vdW-DF3-opt2 predicts that cubic antiperovskite Ni₃InC has a volume of 11.4 Å³/atom.
rVV10 predicts that MoCl6 (P-31m) (at 0.5 GPa) has a volume of 23.9 Å³/atom.
r2SCAN+rVV10 gives the Hf-Mn-Au compound HfMnAu₄ (C2/m) (under +3% shear between [010] and [100]) a density of states within about 0.2 eV of the Fermi level of 0.314 states/eV per atom, a spin polarisation near the Fermi level of 22.50 %, a largest spin moment on one atom of 4.327 μB, an energy relative to the unstrained cell of 3.765 meV/atom and a shear stress of 2.285 GPa.
r2SCAN predicts that Zr6CO2 (P-31m) has a volume of 16.3 Å³/atom.
GAM gives the Mo-Ru-Ni compound Mo₂Ru₃Ni (P-6m2) (under +6.75% shear between [11-20] and [1-100]) a density of states within about 0.2 eV of the Fermi level of 1.240 states/eV per atom, a spin polarisation near the Fermi level of -19.33 % and a largest spin moment on one atom of 0.573 μB.
r2SCAN gives the niobium tantalum silicide NbTa₃Si₂ (Fmm2) an energy of formation of -0.61 eV/atom.
r2SCAN gives Sc₂AlSiGe (Imm2) a lowest optical phonon at the zone centre (negative if imaginary) of 131.8 cm⁻¹.
HSE06 predicts that Zn₄SeS₂Te (Cm) (+2.4% [100] uniaxial strain) has a calculated band gap of 1.59 eV.